{"formula": "CHCHCHCHCHCHCHC adsorbed on Al-terminated θ-CuAl2(001)", "xc": "rev-vdW-DF2", "shortest adsorbate-to-substrate C–Al bond distance [Å]": 2.00, "largest C-C bond length inside the adsorbate [Å]": 1.52}